DFT results

β-Si₃N₄(0001) covered with NH₂ (6.0 nm⁻²) and NH (6.0 nm⁻²), band of the scissor of NH2 bonded to Si (3 modes per cell) at the reacting site before the step N-H* + Si(nPr)(OMe)3 → N-Si(nPr)(OMe)2* + MeOH, A_cell = 1.5 nm² by r2SCAN+rVV10 (remark: such values missed their lab check in r2SCAN+rVV10) -> harmonic vibrational frequency of the band's lowest mode 1525 cm-1, position of the band's highest-lying mode in the harmonic approximation 1532 cm-1, harmonic frequency ω seen with the IR field perpendicular to the surface plane 1532 cm-1, harmonic vibrational wavenumber for polarisation in the surface plane 1525 cm-1
α-cristobalite SiO₂(101) surface with 4.9 single silanol groups per nm², band of the O-H stretch of weakly hydrogen-bonded OH bonded to Si (3 modes per cell) at the reacting site after the step O-SiMe3* + SiCl4 → O-SiCl3* + SiMe3Cl (earlier: SiMe3(NMe2) binds at O-H and loses NMe2 as HNMe2), A_cell = 1.6 nm² by r2SCAN+rVV10 (remark: such values missed their lab check in r2SCAN+rVV10; the product may have lower forms) -> harmonic vibrational frequency of the band's lowest mode 3749 cm-1, position of the band's highest-lying mode in the harmonic approximation 3772 cm-1, harmonic frequency ω seen with the IR field perpendicular to the surface plane 3750 cm-1, harmonic vibrational wavenumber for polarisation in the surface plane 3761 cm-1
hydroxylated m-ZrO₂(001) surface at a bridging OH coverage of 7.5 nm⁻², band of the bend of OH bonded to two Zr (the 2nd highest in wavenumber of 4 such; 4 modes per cell), A_cell = 1.1 nm² by r2SCAN+rVV10 (remark: such values missed their lab check in r2SCAN+rVV10) -> harmonic vibrational frequency of the band's lowest mode 693 cm-1, position of the band's highest-lying mode in the harmonic approximation 699 cm-1
Si(111) with an adlayer of H, band of the bend of GeH bonded to three Si (4 modes per cell) at the reacting site before the step H* + H* → H2(g) (at two neighbouring top atoms (Ge-H and Ge-H)), A_cell = 1.2 nm² by r2SCAN+rVV10 -> harmonic vibrational frequency of the band's lowest mode 568 cm-1, position of the band's highest-lying mode in the harmonic approximation 579 cm-1
adsorbate-free Al(111), band of the antisymmetric Ru-C stretch of CH bonded to two C and Ru (mixed with the skeletal bend at CH bonded to two C and Ru; 2 modes per cell) at the reacting site after the step RuCp2 → Ru(C5H5)* + C5H5*, A_cell = 1.1 nm² by r2SCAN+rVV10 (remark: such values missed their lab check in r2SCAN+rVV10; the product may have lower forms) -> harmonic vibrational frequency of the band's lowest mode 328 cm-1, position of the band's highest-lying mode in the harmonic approximation 339 cm-1
adsorbate-free Rh(111), band of the antisymmetric Rh-C stretch of C bonded to O and three Rh (mixed with the skeletal bend at C bonded to O and three Rh; skeletal bend at Rh bonded to C and 9 Rh; 2 modes per cell) at the reacting site after the step CoCp(CO)2 → Co(C5H5)(CO)* + CO*, A_cell = 1.0 nm² by r2SCAN+rVV10 (remark: such values missed their lab check in r2SCAN+rVV10; the product may have lower forms) -> harmonic vibrational frequency of the band's lowest mode 309 cm-1, position of the band's highest-lying mode in the harmonic approximation 325 cm-1
AlN(10-10), with one OH on each top Al and one H on each top N, band of the Al-O stretch of OH bonded to Al (2 modes per cell) at the reacting site after the step O-H* + MoO2Cl2 → O-MoO2Cl* + HCl, 0.9 nm² cell by r2SCAN+rVV10 (remark: the product may have lower forms) -> harmonic vibrational frequency of the band's lowest mode 774 cm-1, position of the band's highest-lying mode in the harmonic approximation 794 cm-1, harmonic frequency ω seen with the IR field perpendicular to the surface plane 783 cm-1, harmonic vibrational wavenumber for polarisation in the surface plane 778 cm-1
adsorbate-free Cu(111), band of the bend of CH bonded to two C and Ru (mixed with the C-C stretch of CH bonded to two C and Ru; the 3rd highest in wavenumber of 6 such; 2 modes per cell) at the reacting site after the step RuCp2 → Ru(C5H5)* + C5H5*, A_cell = 0.9 nm² by r2SCAN+rVV10 (remark: such values missed their lab check in r2SCAN+rVV10; the product may have lower forms) -> harmonic vibrational frequency of the band's lowest mode 1060 cm-1, position of the band's highest-lying mode in the harmonic approximation 1065 cm-1
Mo(110), with half a layer of O in threefold hollows (2×1), band of the umbrella of CH3 bonded to N (mixed with the antisymmetric deformation of CH3 bonded to N; 2 modes per cell) at the reacting site after the step SiMe3(NMe2) → SiMe3* + NMe2*, 1.1 nm² cell by r2SCAN+rVV10 (remark: such values missed their lab check in r2SCAN+rVV10; the product may have lower forms) -> harmonic vibrational frequency of the band's lowest mode 1393 cm-1, position of the band's highest-lying mode in the harmonic approximation 1410 cm-1
Si₀.₅Ge₀.₅(100) bearing OH at the Si end and H at the Ge end of each dimer, zigzagging along the dimer row, band of the rock of CH3 bonded to N (mixed with the antisymmetric deformation of CH3 bonded to N; the highest in wavenumber of 3 such; 3 modes per cell) at the reacting site after the step O-H* + Hf(NMe2)4 → O-Hf(NMe2)3* + HNMe2, A_cell = 1.2 nm² by r2SCAN+rVV10 (remark: one random arrangement of the alloy; the product may have lower forms) -> harmonic vibrational frequency of the band's lowest mode 1278 cm-1, position of the band's highest-lying mode in the harmonic approximation 1284 cm-1